According to TASK, BaAgSi (001) (P2$_1$3) (10.2 Å film) has a work function of 2.88 eV. According to GGA-PBEsol, Zr$_2$ZnAl (100) (I4/mmm) (8.6 Å film) has a work function of 3.80 eV. At the r²SCAN level, Hf$_2$Nb$_2$CN$_2$ (010) (Imm2) (4.5 Å film) shows a work function of 3.05 eV. According to GGA-PBEsol, a (101) film of Ta$_2$Al (about 10 Å thick) has a work function of 4.26 eV.